Computed values

| Formula | Symmetry | Functional | Fermi velocity [10⁵ m/s] |
|---|---|---|---|
| Ni2PdP | Cmcm | r2SCAN meta-GGA | 4.59 |
| Nd2Co3Al9 | Cmcm | r2SCAN meta-GGA | 3.10 |